DFT results

ScZr3Cu4 (P4/mmm), (110) surface, 6.8 Å film; r²SCAN; work function φ: 3.69 eV
tetragonal Bi1 F2 O2 Y1 (P-4m2), neutral F vacancy defect (Vac_F), 24 atoms per supercell; r²SCAN; total spin moment ms of the cell: 1 Bohr magnetons; largest local spin magnetic moment μ_spin: 0.139 Bohr magnetons